First-principles data

CeCo2Ge2 (space group I4/mmm), (100) surface, 4.0 Å film by rMS-RPBEl → CBM depth below vacuum 3.83 eV
trigonal magnesium beryllium phosphide MgBe₂P₂ (space group P3̄m1), (112̄0) surface plane, t_film = 10.9 Å by r²SCAN → CBM depth below vacuum 3.57 eV
rhombohedral sodium actinium telluride NaAcTe₂ (space group R3̄m), (112̄0) surface plane, t_film = 9.4 Å by r²SCAN-L → CBM depth below vacuum 2.55 eV
hexagonal copper zinc arsenide CuZnAs (space group P6₃mc), (112̄0) surface plane, t_film = 8.2 Å by HSE06 → CBM depth below vacuum 4.11 eV
SnPS₃, Tl_Sn in a sheet, doped with 25% thallium by vdW-DF (remark: doubtful) → CBM depth below vacuum 5.57 eV
orthorhombic LaMgNO (space group Pca2₁), (1 0 0) surface plane, t_film = 14.2 Å by r²SCAN → CBM depth below vacuum 1.63 eV
monoclinic SnGeTe₂ (space group Cm), (0 1 0) surface plane, t_film = 10.7 Å by HSE06 → CBM depth below vacuum 4.06 eV
BaGd2PdO5 (space group P4/mbm), (101) surface, 4.4 Å film by GGA-PBEsol → CBM depth below vacuum 3.03 eV
Cs2HfCl4Br2 (space group C2/m), (110) surface, 12.7 Å film by LDA → CBM depth below vacuum 2.59 eV
Mg2CuInS4 (space group I-42m), (100) surface, 8.4 Å film by r²SCAN+D4 → CBM depth below vacuum 3.69 eV
CsKC2 (space group Pnma), (010) surface, 14.6 Å film by SG4 → CBM depth below vacuum 0.76 eV
ZrSe2I2, Te substituting for Se (site 1 of 2) in a sheet, 1 in 12 by GGA-PBEsol (remark: doubtful) → CBM depth below vacuum 4.46 eV
trigonal Al₂B₂P₃As (space group P3m1), (112̄0) surface plane, t_film = 8.8 Å by r²SCAN → CBM depth below vacuum 4.18 eV
PdSeO₃ (palladium(II) selenite), Vac_Pd× in a sheet, calculated in a cell of 40 atoms by HISS (remark: doubtful) → CBM depth below vacuum 6.42 eV
AlSiP3 (space group Pnma), (100) surface, 8.8 Å film by HSEsol (remark: doubtful: the cells may differ in a second way, such as a distortion that only some of them made, so their differences needn't come from the stated change) → CBM depth below vacuum 4.20 eV
ZrTiSnS6 (space group R3), sheet, 2 layers by HSE06+D3(BJ) (remark: doubtful: the cells may differ in a second way, such as a distortion that only some of them made, so their differences needn't come from the stated change) → CBM depth below vacuum 5.83 eV